Crystal, Space group, Case, Method, Remark, Surface energy per unit area [J/m^2]
Ru3WTi4, "P4/mmm, #123", "(110) face, 6.5 Å thin film", DFT-PBEsol, -, 2.90
AlMg3Sr4, "P4/mmm, #123", "(110) face, 5.7 Å thin film", r²SCAN+rVV10, doubtful: it includes the strain energy of another functional's geometry, 0.58
Sn2In4Au3, "I-4m2, #119", "(100) face, 4.6 Å thin film", r²SCAN+SOC, doubtful: it includes the strain energy of another functional's geometry, 0.63
InNb4B2P, "P-6m2, #187", "(11-20) face, 4.9 Å thin film", DFT-PBEsol, -, 2.83